molybdenum impurity at the (10-11)[1-210] symmetric tilt boundary in hexagonal close-packed ruthenium, substituting for Ru 2.3 Å from the boundary plane, one solute atom per 0.66 nm² by r²SCAN (remark: this method missed its lab check) => E<sub>seg</sub> vs. substitutional solute in bulk Ru (E<sub>seg</sub> < 0: segregation favored) -0.08 eV
Si at the coincidence interface of Ru(0001) with β-Si3N4(0001), one solute atom per 1.58 nm², matched at 25:3 surface cells, rotated by 30°, Si3N4 strained by 2.6% and 2.6% by PBEsol (remark: not checked against measurements; an idealized interface, with no sites tried inside the Si3N4) => min E<sub>seg</sub> vs. substitutional solute in bulk Ru (E<sub>seg</sub> < 0: segregation favored) -1.14 eV
Ru(0001)/double-layer graphene coincidence interface containing Mo, substituting on the most open Ru site, one solute atom per 0.82 nm², matched at 13:16 surface cells, rotated by 13.9°, graphene strained by -1% and -1% by r²SCAN+rVV10 (remark: not checked against measurements; an idealized interface, with no sites tried inside the graphene) => E<sub>seg</sub> vs. substitutional solute in bulk Ru (E<sub>seg</sub> < 0: segregation favored) -0.11 eV
W at the coincidence interface of Ru(0001) with O-terminated α-quartz SiO2(0001), one solute atom per 0.82 nm², matched at 13:4 surface cells, rotated by 13.9°, SiO2 strained by -0.9% and -0.9% by PBEsol (remark: not checked against measurements; an idealized interface, with no sites tried inside the SiO2) => min E<sub>seg</sub> vs. substitutional solute in bulk Ru (E<sub>seg</sub> < 0: segregation favored) -1.26 eV
P impurity at the coincidence-matched Ru(0001)/Ta(110) (bcc) heterointerface, substituting on the most open Ru site, one solute atom per 0.76 nm², matched at 6:5 surface cells, rotated by 19.5°, Ta strained by 0.2% and -1.8% by r²SCAN (remark: not checked against measurements; an idealized interface, with no sites tried inside the Ta) => E<sub>seg</sub> vs. substitutional solute in bulk Ru (E<sub>seg</sub> < 0: segregation favored) -1.22 eV